Simulation summary

A neutral vacancy on the Zr sublattice in ZrTa4C5 [I4/mmm, No. 139] (50 atoms/cell) was studied in r2SCAN, where its avg. 1NN radial relaxation around the defect (+ outward, − inward) equals 0.023 Å and its maximum atomic displacement in the host lattice equals 0.100 Å.